Calculated properties

reaction MoCp(CO)2(NO)* + H* → Mo(CO)2(NO)* + CpH* on Mo(110) precovered with 11.4 H per nm², A = 1.75 nm² / harmonic transition-state theory on rev-vdW-DF2 (remark: this method missed its lab check on clean surfaces' barriers; an adsorbed state may be short-lived; only an estimate, as no saddle converged; may be too fast, as any rise to the separated fragments isn't counted) / log10 of the forward rate constant in s⁻¹ (200 °C, per site at unit coverages) -40.2 / log10 of the forward rate constant in s⁻¹ (300 °C, per site at unit coverages) -30.4 / log10 of the forward rate constant in s⁻¹ (400 °C, per site at unit coverages) -23.6
reaction Ru(cymene)(chd)* + O* → Ru(cymene)* + cyclo[CH(O)CH2CH2CHCHCH]* on Ru(0001), chd: 1,3-cyclohexadiene, cymene: p-cymene / harmonic transition-state theory on optB88-vdW//rev-vdW-DF2 (remark: the same calculation in rev-vdW-DF2 missed its lab check on barriers; the path may rise further; the barrier may be too low, as DFT didn't follow the whole path; only an estimate, as no saddle converged) / log10 of the forward rate constant in s⁻¹ (200 °C, per site at unit coverages) -13.1 / log10 of the forward rate constant in s⁻¹ (300 °C, per site at unit coverages) -8.2 / log10 of the forward rate constant in s⁻¹ (400 °C, per site at unit coverages) -4.8 / log10 of the backward rate constant in s⁻¹ (300 °C, per site at unit coverages) -22.5